First-principles data

Ir<sub>2</sub>CoLa<sub>8</sub> (C2/m) was studied in r2SCAN, where its colour CIELAB (L*) equals 81, its colour CIELAB (a*) equals 0.00, its colour CIELAB (b*) equals 8 and its colour CIELAB (C*) equals 8. Ga<sub>2</sub>Co (Cmcm) was studied in r2SCAN, where its mean Bader charge (Co) equals -0.43 e and its mean Bader charge (Ga) equals 0.22 e. Within r2SCAN, Au<sub>12</sub>La<sub>2</sub>Si<sub>7</sub> (P-3) is found to have a formation energy of -0.29 eV/atom. Within r2SCAN, ScB2C2 (Pbam) is found to have a shear modulus of 160 GPa, a Young's modulus of 379 GPa, a Poisson ratio of 0.18, a density of 3.26 g/cm³, a hydrostatic bulk modulus of 175 GPa and a universal anisotropy index of 1.9. As measured, ScB2C2 (Pbam) has a density of 3.35 g/cm³ (from unit cell). Ag<sub>6</sub>Ca<sub>2</sub>P<sub>5</sub> (I4/mmm) was studied in r2SCAN, where its states at the Fermi level per eV per atom of its element (Ca 3d) equals 0.065, its states at the Fermi level per eV per atom of its element (Ag 4d) equals 0.058 and its states at the Fermi level per eV per atom of its element (P 3p) equals 0.29. Within r2SCAN, Pt<sub>3</sub>LaGe (Cmcm) is found to have a mean Bader basin volume (La) of 20.1 Å³, a mean Bader basin volume (Pt) of 21.1 Å³ and a mean Bader basin volume (Ge) of 13.5 Å³. Rh<sub>3</sub>Y<sub>4</sub> (R-3m) was studied in r2SCAN, where its computed band gap equals 0.00 eV. Within r²SCAN+rVV10, LaSbTe (Pnma) is found to have a mean Bader basin volume (La) of 22.9 Å³, a mean Bader basin volume (Sb) of 32.0 Å³ and a mean Bader basin volume (Te) of 39.4 Å³. Within r²SCAN+rVV10, C<sub>9</sub>H<sub>14</sub>Br<sub>5</sub>Cu<sub>2</sub>N (P-1) is found to have a field gradient Vzz (N) of 0.65 ×10²¹ V/m², a field gradient's asymmetry (N) of 0.96, a quadrupole coupling size (N) of 0.322 MHz and a highest NQR line (N) of 0.318 MHz. Within r2SCAN, CuPtSnS4 (Imma) is found to have a permittivity at 633 nm (ε1) of 10 and a permittivity at 633 nm (ε2) of 7.9. HfY<sub>2</sub>Tl<sub>2</sub>Se<sub>6</sub> (C2/m) was studied in r²SCAN+rVV10, where its electrons per atom (filled shells, Tl 6s) equals 1.9, its band centre from the valence band top (filled shells, Tl 6s) equals -4.68 eV, its electrons per atom (filled shells, Tl 6p) equals 0.9, its electrons per atom (filled shells, Y 4d) equals 1.8, its electrons per atom (filled shells, Hf 5d) equals 2.6 and its electrons per atom (filled shells, Se 4p) equals 4.6. Within r2SCAN, AuPdNb<sub>6</sub> (Pm-3) is found to have a plasma frequency of 3.31 eV, a rms Fermi velocity of 2.20 ×10⁵ m/s and a resistivity times mean free path of 11.2 ×10⁻¹⁶ Ω m². Within r2SCAN, UZr4N5 (I4/m) is found to have a mean Bader basin volume (U) of 15.9 Å³, a mean Bader basin volume (Zr) of 11.9 Å³ and a mean Bader basin volume (N) of 12.3 Å³. Within r2SCAN, PdIrTeO6 (P-31c) is found to have a site moments (Pd) of 1.12 μB and a site moments (Ir) of -0.26 μB. Within r²SCAN+rVV10, Dy<sub>2</sub>NdRb<sub>3</sub>S<sub>6</sub> (C2/m) is found to have an electron mass (along b) of 0.50 m_e, an electron mass (along a) of 0.50 m_e and an electron mass (normal to the ab plane) of 0.69 m_e. InPS<sub>4</sub> (I-4) was studied in r2SCAN, where its electron mass (in the ab plane) equals 0.56 m_e and its electron mass (along c) equals 0.65 m_e.